[r2SCAN] amorphous Ga-Zn-O with Ga:Zn = 5:1, Ga atom (neighbours O at 1.79, 1.79 and 1.83 Å; nearest metal Ga at 2.73 Å; 1.98 Å from the defect) at an O vacancy with one H 2.2 Å away (charge 0; as H on metal; the missing O was bonded to 2 Ga and 1 Zn; the metals nearest to the vacant site are Ga at 1.8 Å, Ga at 2.0 Å, Zn at 2.4 Å, Ga at 3.1 Å and Ga at 3.1 Å) (remark: not checked against measurements; a learned potential made the glass; this method's Ga and In couplings were 30 to 70% too small in two measured radicals; the isotropic part lacks core polarization; this form is never the stable one in HSE06): isotropic hyperfine parameter for ⁶⁹Ga = 515 MHz, gallium-69 principal hyperfine value of least magnitude = 456 MHz, ⁶⁹Ga hyperfine coupling Ayy (intermediate-magnitude principal value) = 459 MHz, ⁶⁹Ga HFC tensor principal value of greatest magnitude = 630 MHz